Simulation summary

Within BEEF-vdW (Quantum ESPRESSO), O2 with 3/4 ML coadsorbed oxygen on a Ru(0001)-supported Re monolayer at -2.95% strain (remark: may be unconverged) is found to have a φ of the starting surface before O2 is added of 6.66 eV.